Computed values

DFT (LDA) gives Cs2TiBr6 [Fm-3m] a mean electronic relative permittivity of 3.979, a long-wavelength refractive index (mean over directions) of 1.995 and a birefringence (extraordinary less ordinary index) of 0.000.

DFT (r2SCAN) gives Lu2Nb2O5S3 [P1] a mean electronic relative permittivity of 6.782 and a long-wavelength refractive index (mean over directions) of 2.604.

DFT (r2SCAN) predicts that SrPbHf2O6 [Imm2] has a mean electronic relative permittivity of 4.899 and a long-wavelength refractive index (mean over directions) of 2.213.

DFT (PBEsol) gives Zn2Cd2SSe2Te [P1] (remark: doubtful) a mean electronic relative permittivity of 7.863 and a long-wavelength refractive index (mean over directions) of 2.804.

DFT (PBEsol) gives KBr2Cl [R-3m] a mean electronic relative permittivity of 3.074, a long-wavelength refractive index (mean over directions) of 1.753 and a birefringence (extraordinary less ordinary index) of 0.807.

DFT (r2SCAN) predicts that BrCl5Rb2Te [Cm] has a mean electronic relative permittivity of 3.240 and a long-wavelength refractive index (mean over directions) of 1.800.

r2SCAN+D3(BJ) gives AgZn2AlSe2S2 [Fmm2] a mean electronic relative permittivity of 5.871 and a long-wavelength refractive index (mean over directions) of 2.423.

DFT (PBEsol) predicts that MgSe3Zn2 [Cm] has a mean electronic relative permittivity of 6.387 and a long-wavelength refractive index (mean over directions) of 2.527.

DFT (PBEsol) gives Ti2Pd2GeSi [R3m] (+2.4% biaxial strain in the (0001) plane, other dimensions held) (remark: doubtful) a mean electronic relative permittivity of 22.01 and a long-wavelength refractive index (mean over directions) of 4.692.

DFT (r2SCAN) predicts that magnesium indium selenide (MgIn2Se4) [I-4] has a mean electronic relative permittivity of 5.849 and a long-wavelength refractive index (mean over directions) of 2.418.

DFT (r2SCAN) gives AgCd2InS4 [I-42m] (-1.5% biaxial strain in the (001) plane) (remark: doubtful) a mean electronic relative permittivity of 6.006 and a long-wavelength refractive index (mean over directions) of 2.451.

SOGGA11 predicts that tetragonal barium molybdate has a mean electronic relative permittivity of 3.287, a long-wavelength refractive index (mean over directions) of 1.813 and a birefringence (extraordinary less ordinary index) of -0.012.

EV93 gives CaClI3Rb2 [Immm] a mean electronic relative permittivity of 2.820 and a long-wavelength refractive index (mean over directions) of 1.679.

DFT (PBEsol) gives cotunnite hafnium oxide a mean electronic relative permittivity of 5.782 and a long-wavelength refractive index (mean over directions) of 2.405. As measured, HfO2 (phase not stated) has an electronic permittivity of 4 (refractive index squared) and a refractive index of 2.08 (at 600 nm, 298 K).

DFT (PBEsol) gives AgNaSe4Y2 [P2/m] (at 4 GPa) a mean electronic relative permittivity of 8.239 and a long-wavelength refractive index (mean over directions) of 2.870.

EV93 gives KNaO2Tl2 [Cm] a mean electronic relative permittivity of 4.963 and a long-wavelength refractive index (mean over directions) of 2.228.

HLE16 predicts that AlCaO5Ta [C2/c] has a mean electronic relative permittivity of 3.620 and a long-wavelength refractive index (mean over directions) of 1.903.

DFT (PBEsol) predicts that F4OSe3Y4 [I4mm] has a mean electronic relative permittivity of 5.764, a long-wavelength refractive index (mean over directions) of 2.401 and a birefringence (extraordinary less ordinary index) of -0.328.

DFT (PBEsol) gives GeK2MgS4 [I-42m] a mean electronic relative permittivity of 4.537, a long-wavelength refractive index (mean over directions) of 2.130 and a birefringence (extraordinary less ordinary index) of 0.136.

DFT (PBEsol) gives O6Sn2Ti [P-31m] (on the lattice of ZrSn2O6) a mean electronic relative permittivity of 6.373, a long-wavelength refractive index (mean over directions) of 2.524 and a birefringence (extraordinary less ordinary index) of 0.076.

DFT (PBEsol) gives Mg2SeTe [R-3m] (remark: doubtful) a mean electronic relative permittivity of 8.103 and a long-wavelength refractive index (mean over directions) of 2.847.

DFT (PBEsol) gives C4HfSiTi2 [P3m1] (+0.8% biaxial strain in the (0001) plane) (remark: doubtful) a mean electronic relative permittivity of 18.18 and a long-wavelength refractive index (mean over directions) of 4.264.

DFT (PBEsol) gives BBr2KO3Zn2 [R32] a mean electronic relative permittivity of 2.728, a long-wavelength refractive index (mean over directions) of 1.652 and a birefringence (extraordinary less ordinary index) of 0.039.

SOGGA gives KNa2OPS3 [Cm] (at 1.5 GPa) a mean electronic relative permittivity of 3.588 and a long-wavelength refractive index (mean over directions) of 1.894.